Computed values

DFT (PBE) predicts that cubic Ba4Se3O (#221) has a density ρ of 4.910 g/cc, a mean nearest-neighbour distance of 3.237 Å, an a of 6.474 Å and a mean O-site bond distance (CN = 6) of 3.237 Å.
DFT (PBE) predicts that tetragonal Lu12FeNi2Al2 (#139) has a mean atomic volume of 24.0 Å^3/atom.